DFT results

Formula  System  Functional  Remark  Formation energy (charge +2) [eV]
vacant O site in amorphous In–Sc oxide (In:Sc = 5:1)  mean over sites, Fermi level at the conduction band minimum, against ½O2  DFT-HSE06  a learned potential made the glass; not checked against measurements  2.69